Computed values

When a (0 1 0)-oriented surface of ordered Ga₀.₅Al₀.₅N in Pmc2₁, no. 26 (10.9 Å film) is calculated with PBE0@PBE, the ionisation energy is 7.08 eV.

We ran SevenNet-0 (machine-learned potential) on a neutral O vacancy (next to 2 Ti) in Ba4Ti2PtO10 in Cmce (34-atom cell, from the pure elements) and found that its ΔEf is 3.27 eV.

When a (1 0 0)-oriented surface of ordered Si₁.₅Ge₀.₅C in I4̄m2, no. 119 (8.1 Å film) is calculated with PBEsol, the electron work function is 4.56 eV.

We ran r2SCAN+D3(BJ)-ATM on a vanadium atom occupying a Ti lattice site in ordered Zr₀.₅Ti₀.₅S₂ in P3̄m1, no. 164 (1 in 4) and found that its total spin magnetic moment of the cell is 1.007 Bohr magnetons and its largest local magnetic moment (spin contribution) is 1.129 Bohr magnetons.

We ran RPBE on Ga substituting for Si in HfSiO4 in F-43m (1 in 4) and found that its calculated largest spacing between adjacent energy levels near the Fermi level is 4.548 eV and its calculated HOMO-LUMO energy gap ΔEHL is 0.000 eV. Experimentally, undoped HfSiO4 (amorphous) has a band gap of 6.0 eV.

When a Br atom occupying a Se lattice site (BrSe) (next to 3 Cr) in CrPtSe₄ in P3̄m1, no. 164 (1 in 16) is calculated with rev-vdW-DF2, the N(E) within ~0.4 eV of EF is 0.319 states/eV per atom, the spin polarization around the Fermi energy is 52.90 %, the total spin magnetic moment of the cell is 10.21 Bohr magnetons and the largest local magnetic moment (spin contribution) is 2.809 Bohr magnetons.

When the (010) surface of BaSrBi in Imm2 (10.6 Å film) is calculated with PBE, the ionisation energy is 1.04 eV.

When a two-dimensional structure of Bi₂InSbTe₆ in Cm, no. 8 (2 layers) is calculated with HSE06, the calculated Eg is 0.68 eV.

We ran PBEsol on a (101̄0)-oriented surface of wurtzite aluminum monophosphide in P6₃mc, no. 186 (10.0 Å film) and found that its surface energy is 0.87 J m-2.

We ran EAM (force field) on NiCu₂Al₃ in P3̄m1, no. 164 (remark: without LO-TO splitting) and found that its ω_max(Γ) is 275 cm^-1.

We ran PBE on a thin film exposing the (110) face of GaSb (gallium(III) antimonide) (about 9 Å thick, with P for the outermost Sb) and found that its calculated minimum direct band gap is 0.471 eV.

We ran PET-MAD-S 1.6+D3(BJ) (machine-learned potential) on a two-dimensional structure of InS (indium(II) sulfide) in P6̄m2, no. 187 (2 layers) and found that its cleavage energy Ecl is 0.31 J m-2.

When a (1 1 0)-oriented surface of zinc-blende indium monophosphide in F4̄3m, no. 216 (16.8 Å film) is calculated with PBE, the average nearest-neighbor distance is 2.560 Å, the slab thickness between the outermost nuclei is 15.20 Å and the closest atom–atom distance is 2.536 Å.

When CoAuSi₂ in Pmn2₁, no. 31 is calculated with PBE, the N(E) within ~0.2 eV of EF is 0.351 states/eV per atom.

We ran PBEsol on HfZrVTiO8 in Pm and found that its average distance between Zr and its 5 nearest neighbours is 2.033 Å and its average distance between V and its 5 nearest neighbours is 1.867 Å.

When CoPt₂NiSi₄ in Pm, no. 6 (under +0.5% of biaxial strain in the (001) plane (on the ordered crystal's own axes)) is calculated with rev-vdW-DF2, the N(E) within ~0.4 eV of EF is 0.275 states/eV per atom.